We ran DFT (r2SCAN) on Mo2C [R-3m] and found that its principal EFG component Vzz at the Mo site is -2.78 ×10²¹ V/m², its ηQ(Mo) is 0.00, its magnitude of the Mo quadrupole coupling constant is 1.48 MHz, its highest zero-field quadrupole resonance frequency of the Mo nuclei is 0.444 MHz, its principal EFG component Vzz at the C site is 0.28 ×10²¹ V/m² and its ηQ(C) is 0.00.
When Cs₂PtHg [P3̄m1] is calculated with DFT (r2SCAN), the principal EFG component Vzz at the Cs site is 7.37 ×10²¹ V/m², the ηQ(Cs) is 0.00, the magnitude of the Cs quadrupole coupling constant is 0.611 MHz and the highest zero-field quadrupole resonance frequency of the Cs nuclei is 0.131 MHz.
When C₁₈H₁₂Br₂S₄ [P2₁/c] is calculated with r2SCAN+rVV10, the principal EFG component Vzz at the Br site is 78.6 ×10²¹ V/m², the ηQ(Br) is 0.04, the magnitude of the Br quadrupole coupling constant is 586 MHz and the highest zero-field quadrupole resonance frequency of the Br nuclei is 293 MHz.
We ran DFT (r2SCAN) on Ac(OH)₃ [P6₃/m] and found that its principal EFG component Vzz at the Ac site is -10.6 ×10²¹ V/m², its ηQ(Ac) is 0.00, its principal EFG component Vzz at the O site is 13.5 ×10²¹ V/m², its ηQ(O) is 0.03, its magnitude of the O quadrupole coupling constant is 8.39 MHz and its highest zero-field quadrupole resonance frequency of the O nuclei is 2.52 MHz.
We ran DFT (r2SCAN) on Na₅Co₂S₄Br [I4mm] and found that its principal EFG component Vzz at the Co site is -2.79 ×10²¹ V/m², its ηQ(Co) is 0.26, its magnitude of the Co quadrupole coupling constant is 28.4 MHz, its highest zero-field quadrupole resonance frequency of the Co nuclei is 6.04 MHz, its principal EFG component Vzz at the S site is -3.19 ×10²¹ V/m² and its ηQ(S) is 0.55.
When C₁₂H₁₀Cl₂N₂O₆ [P1̄] is calculated with r2SCAN+rVV10, the principal EFG component Vzz at the N site is -7.21 ×10²¹ V/m², the ηQ(N) is 0.33, the magnitude of the N quadrupole coupling constant is 3.57 MHz, the highest zero-field quadrupole resonance frequency of the N nuclei is 2.97 MHz, the principal EFG component Vzz at the Cl site is 35.7 ×10²¹ V/m² and the ηQ(Cl) is 0.21.
We ran r2SCAN+rVV10 on Ba₂CaUS₆ [P2₁/c] and found that its principal EFG component Vzz at the Ba site is -4.34 ×10²¹ V/m², its ηQ(Ba) is 0.38, its magnitude of the Ba quadrupole coupling constant is 24.8 MHz, its highest zero-field quadrupole resonance frequency of the Ba nuclei is 12.7 MHz, its principal EFG component Vzz at the Ca site is 0.45 ×10²¹ V/m² and its ηQ(Ca) is 0.69.
We ran DFT (r2SCAN) on AgAu₄Zn₃ [P4/mmm] and found that its principal EFG component Vzz at the Ag site is -2.01 ×10²¹ V/m² and its ηQ(Ag) is 0.00.